## IrRuNi2Si4 (space group Pm)
PBEsol results
mean distance from the Ru site to its 10 nearest neighbours: 2.591 Å

## Ni2PdRuGe4 (space group Pm)
LDA results
mean distance from the Ru site to its 10 nearest neighbours: 2.643 Å

## NiPt2RuSi4 (space group Pm)
PBEsol results
mean distance from the Ru site to its 10 nearest neighbours: 2.621 Å

## NiRu2PtSi4 (space group Pm)
PBEsol results
mean distance from the Ru site to its 10 nearest neighbours: 2.612 Å

## MoRu2Ge2Si4 (space group Cm)
PBE results
mean distance from the Ru site to its 10 nearest neighbours: 2.674 Å

## Ni3RuSi4 (space group Pm)
r2SCAN results
mean distance from the Ru site to its 10 nearest neighbours: 2.559 Å

## RuCoPt2Si4 (space group Pm)
PBE results
mean distance from the Ru site to its 10 nearest neighbours: 2.657 Å

## Ru2PdPtSi4 (space group Pm)
PBE results
mean distance from the Ru site to its 10 nearest neighbours: 2.673 Å